Simulation summary

Mg2CdSe3 [Cc], (010) surface, ending in MgCdSe2 over Mg2Se2 | r²SCAN+rVV10 | theoretical surface band gap 2.45 eV
InTe(0001) [P63/mmc], Te termination above In | r²SCAN+rVV10 | theoretical surface band gap 0.67 eV
LiMo2SbO8(001) [C2/c], half a layer of LiO2 termination above O | DFT-r2SCAN | theoretical surface band gap 2.09 eV
WO3(10-11) [R-3c], half a layer of O termination above O and W | DFT-r2SCAN | theoretical surface band gap 1.16 eV
ScAsS3(001) [Pnma], S termination above As | r²SCAN+rVV10 | theoretical surface band gap 1.04 eV
TiSnO4(100) [Cmmm], O termination above TiSnO2 | DFT-r2SCAN | theoretical surface band gap 1.77 eV
Ba2PtO3(101) [Immm], Ba termination above O | DFT-r2SCAN (remark: The ionisation energy lies outside the usual range, so it may be wrong) | theoretical surface band gap 0.38 eV
CaLa2Se4(001) [I-42d], half a layer of La termination above 2 Se | r²SCAN+rVV10 | theoretical surface band gap 1.96 eV
IrF5(100) [C2/c], F termination above F and IrF | r²SCAN+rVV10 | theoretical surface band gap 0.43 eV
Cs2Nb3O5Cl7(100) [C2/c], Cs termination above 3 Cl | r²SCAN+rVV10 | theoretical surface band gap 2.85 eV
Sr4As2O(103) [I4/mmm], half a layer of Sr termination above As | r²SCAN+rVV10 | theoretical surface band gap 0.78 eV
Cs3AlTe3 [P21/c], (100) surface, ending in Cs over CsTe | r²SCAN+rVV10 | theoretical surface band gap 2.63 eV
double perovskite Sr2InOsO6(010), O termination above O | DFT-r2SCAN | theoretical surface band gap 0.53 eV
alpha-SrCr2O4(201), Sr (out of SrO8) termination above 8 O (out of SrO8) and Sr2Cr8 | r²SCAN+U | theoretical surface band gap 2.05 eV
tetragonal spinel Cu2GeO4(112), half a layer of O termination above half a layer of Cu, half a layer of O and O | DFT-r2SCAN | theoretical surface band gap 0.50 eV
Ba2Cu(BO3)2(31-1) [C2/m], O termination above B | DFT-r2SCAN | theoretical surface band gap 1.10 eV
SrFe3(PO4)3(011) [Imma], Sr termination above 2 O, half a layer of Fe, O and 2 P | r²SCAN+U | theoretical surface band gap 0.90 eV
Mg2Nb2O7(010) [C2/m], MgO2 termination above Nb2O3 | DFT-r2SCAN | theoretical surface band gap 3.90 eV
La3GaO6(010) [Cmc21], 2 O termination above O | DFT-r2SCAN | theoretical surface band gap 3.62 eV
Zn2SiO5 [Imm2], (010) surface, ending in 2 O over 2 Zn | DFT-r2SCAN | theoretical surface band gap 2.81 eV
Y4TiO4Se4 [C2/m], (010) surface, ending in Se (out of Y4TiO4Se4) over Y4TiO4Se3 (out of Y4TiO4Se4) and Y4TiO4Se4 | DFT-r2SCAN | theoretical surface band gap 0.13 eV
cubic inverse perovskite Ca3SiO(100), half a layer of Ca2O termination above CaSi | DFT-r2SCAN (remark: The ionisation energy lies outside the usual range, so it may be wrong) | theoretical surface band gap 0.00 eV
BaVO2(PO4) [P21/c], (10-2)-oriented surface, O termination above O | DFT-r2SCAN | theoretical surface band gap 2.55 eV
LiYbO2(103) [I41/amd], Li termination above O and O | DFT-r2SCAN | theoretical surface band gap 0.41 eV